Crystal, Space group, Case, Method, Result
orthorhombic AlGaN₂ (010) [wurtzite (10-10)]/cubic ScN (100) heterojunction, -, -, r²SCAN+rVV10 with HSE06 band edges, barrier height for holes going from AlGaN₂ to ScN -1.67 eV; barrier height for electrons going from ScN to AlGaN₂ 1.80 eV
cubic Sc₄C₃ (110)/cubic BeSe (110) heterojunction, -, -, r²SCAN+rVV10 with HSE06 band edges, barrier height for holes going from Sc₄C₃ to BeSe 1.87 eV; barrier height for electrons going from BeSe to Sc₄C₃ -0.501 eV
"Hg₀.₅Cd₀.₅S₀.₃₁₂₅Te₀.₆₈₇₅/Hg₀.₃₇₅Cd₀.₆₂₅Se₀.₆₂₅Te₀.₃₇₅ heterojunction, strained to CdTe (001)", -, -, HSE06 + spin-orbit coupling, barrier height for electrons going from Hg₀.₅Cd₀.₅S₀.₃₁₂₅Te₀.₆₈₇₅ to Hg₀.₃₇₅Cd₀.₆₂₅Se₀.₆₂₅Te₀.₃₇₅ -0.0855 eV; barrier height for holes going from Hg₀.₅Cd₀.₅S₀.₃₁₂₅Te₀.₆₈₇₅ to Hg₀.₃₇₅Cd₀.₆₂₅Se₀.₆₂₅Te₀.₃₇₅ 0.162 eV; theoretical band gap of Hg₀.₅Cd₀.₅S₀.₃₁₂₅Te₀.₆₈₇₅ 0.316 eV; theoretical band gap of Hg₀.₃₇₅Cd₀.₆₂₅Se₀.₆₂₅Te₀.₃₇₅ 0.393 eV
CoHf₆Sb₂(101̄0) slab, "P6̄2m, #189", non-spin-polarized, r2SCAN, work function φ 4.10 eV